Calculated properties

ordered Hg0.25Zn0.75Se in No. 31, temperature: 600, bands: hse06, carriers: holes, doping: 19 by perturbation theory (r2SCAN) -> high-frequency dielectric constant ε_∞ used in the AMSET calculation 7.2
CaGeN in No. 164, temperature: 300, grain: 20 by Boltzmann equation in r2SCAN (remark: without scattering by electrons; metallic, and in good metals electrons carry most of the heat; the lattice part leaves out scattering by electrons, so may be too high) -> r2SCAN BTE lattice thermal conductivity at 300 K, averaged over x, y and z 15.65 W m-1 K-1, lowest principal lattice thermal conductivity at 300 K from the phonon Boltzmann equation with r2SCAN force constants 13.53 W m-1 K-1, highest-to-lowest directional ratio of lattice thermal conductivity κ_l at 300 K obtained by solving the BTE with r2SCAN force constants 1.47, direction-averaged κ_L (r2SCAN, 300 K, 20 nm grains) 5.23 W m-1 K-1
Ir2RuTe6 in No. 12 by HSE06 -> formation enthalpy -0.47 eV/atom
double perovskite NbScBa2O6 by r2SCAN -> incompressibility 160 GPa
Al4SiO7 in No. 31 by r2SCAN -> formation enthalpy -2.84 eV/atom
Co8NbZr3 in No. 160 by r2SCAN -> formation enthalpy -0.16 eV/atom
Ni5Ge in No. 65 by r2SCAN -> theoretical density 9.31 g/cm3, signed distance to the hull of all other phases (positive above) 35 meV atom⁻¹, atomisation energy per atom 4.65 eV/atom, density of states at the Fermi level 0.83 per eV per atom
Zn4Zr5 in No. 193 by r2SCAN -> plasma frequency anisotropy ω_p,mid/ω_p,max along the principal axes 0.80, solar absorptance of a flat surface 42 %, daylight transmittance at a film thickness of 200 nm 0.00 %, plasmonic quality factor −ε_1/ε_2 at 555 nm 0.09, reflectance at 555 nm 50 %, difference in %R between polarizations (λ = 555 nm) 2 points